- Ba2Zr3O8 in C2/m: r2SCAN Bader volume averaged over Ba sites 26.2 Å^3, Bader volume averaged over Zr sites 10.4 Å^3, Bader volume averaged over O sites 16.6 Å^3
- Au5Cu2La5 in C2/m: r2SCAN Bader volume averaged over La sites 23.0 Å^3, Bader volume averaged over Cu sites 17.7 Å^3, Bader volume averaged over Au sites 30.2 Å^3
- ordered Zr0.5Ti0.5Au3 in C2/m: r2SCAN Bader volume averaged over Zr sites 12.9 Å^3, Bader volume averaged over Ti sites 10.4 Å^3, Bader volume averaged over Au sites 19.7 Å^3
- SbTi6V in Amm2: r2SCAN Bader volume averaged over Ti sites 15.0 Å^3, Bader volume averaged over V sites 21.2 Å^3, Bader volume averaged over Sb sites 28.9 Å^3
- S4Sr2V in P21/m: r²SCAN+rVV10 Bader volume averaged over Sr sites 18.9 Å^3, Bader volume averaged over V sites 10.0 Å^3, Bader volume averaged over S sites 31.2 Å^3
- AlAuGa2Sr in Imm2: r2SCAN Bader volume averaged over Sr sites 18.7 Å^3, Bader volume averaged over Au sites 30.9 Å^3, Bader volume averaged over Ga sites 21.4 Å^3, Bader volume averaged over Al sites 12.3 Å^3
- TbMgNi in Cmcm: r2SCAN Bader volume averaged over Tb sites 19.3 Å^3, Bader volume averaged over Mg sites 21.2 Å^3, Bader volume averaged over Ni sites 22.9 Å^3
- HoOsB4 in Pbam: r2SCAN Bader volume averaged over Ho sites 12.9 Å^3, Bader volume averaged over Os sites 15.2 Å^3, Bader volume averaged over B sites 8.1 Å^3
- Fe3OF7 in Cc: r²SCAN+U Bader volume averaged over Fe sites 7.7 Å^3, Bader volume averaged over O sites 15.7 Å^3, Bader volume averaged over F sites 15.6 Å^3
- Br10Ce6Co in P-1: r²SCAN+rVV10 Bader volume averaged over Ce sites 23.3 Å^3, Bader volume averaged over Co sites 28.6 Å^3, Bader volume averaged over Br sites 39.1 Å^3
- Ra2NiCl6 in Fm-3m: r²SCAN+U+rVV10 Bader volume averaged over Ra sites 29.4 Å^3, Bader volume averaged over Ni sites 9.6 Å^3, Bader volume averaged over Cl sites 26.4 Å^3
- BiK2MoO8P in Ibca: r2SCAN Bader volume averaged over K sites 20.9 Å^3, Bader volume averaged over Bi sites 16.1 Å^3, Bader volume averaged over Mo sites 11.6 Å^3, Bader volume averaged over P sites 2.8 Å^3, Bader volume averaged over O sites 17.6 Å^3